Calculated properties

Task: estimate the DFT-HSE06 result for trigonal intermetallic Ru3CuAl2 in P3m1, no. 156.
Answer: computed bandgap 0.00 eV

Q: What does GLLB-SC give for Ta2SnO6 in C2/c (-4.5% biaxial strain in the (010) plane, other dimensions held) (remark: doubtful)?
A: The CBM effective mass is 1.98 mₑ.

Q: What does DFT-r2SCAN give for tetragonal SrLi2S2 (strontium lithium sulfide) in I41/amd, no. 141?
A: The CBM effective mass is 0.54 mₑ.

Task: estimate the MACE-MPA-0 (machine-learned potential) result for orthorhombic ordered NaIn0.5Ga0.5Te2 in Amm2, no. 38.
Answer: volume per atom 37.3 Å3/atom

Q: What does DFT-r2SCAN give for rhombohedral Pb3CdTe4 (lead cadmium telluride) in R-3m, no. 166?
A: The CBM effective mass is 0.15 mₑ.

Task: estimate the DFT-r2SCAN result for rhombohedral AlCOY in R-3m, no. 166 (-2.4% uniaxial strain along [11-20], other dimensions held).
Answer: hole effective mass mh* harmonically averaged over directions 0.432 mₑ, total energy per atom referenced to zero strain 8.120 meV/atom and σ_uniaxial (tensile > 0) -8.095 GPa

Q: What does MS-B86bl give for orthorhombic P2S2Se in Immm, no. 71?
A: The volume per atom is 18.6 Å3/atom.

Q: What does DFT-PBEsol give for monoclinic Mg3Nb2O8 (magnesium niobium oxide) in C2/m, no. 12?
A: The bulk modulus B is 115 GPa.